{"compound": "VRh6Ga", "space_group": "P4/mmm, No. 123", "system": "Ni_{Rh} defect (next to 8 Rh and 4 V), 1 in every 24 substituted", "method": "r2SCAN+rVV10", "substitution energy E_sub [eV]": 0.1}
{"compound": "Hf3S3Se2Te", "space_group": "P3m1, No. 156", "system": "Cl_{Te} defect, 1 in every 4 substituted", "method": "r2SCAN+D3(BJ)", "substitution energy E_sub [eV]": -1.3}